r²SCAN predicts that V_P⁰ (site 3 of 3) in As₃Nb₇P₅Ta (C2, No. 5) (supercell size: 32 atoms) has a mean outward relaxation of the nearest neighbours around the defect of 0.035 Å and a maximum change in position of a host atom of 0.064 Å.
r²SCAN gives a neutral Fe-on-Ni antisite (site 3 of 3) in FeNi7 (P4/mmm) (32-atom cell) a mean outward relaxation of the nearest neighbours around the defect of 0.005 Å and a maximum change in position of a host atom of 0.006 Å.